orthorhombic ScNiAl intermetallic (Cmcm, orthorhombic), partner: sapphire(0001) by DFT-r2SCAN -> interfacial work of adhesion to the α-alumina (0001) surface, computed with r2SCAN 2.40 J/m²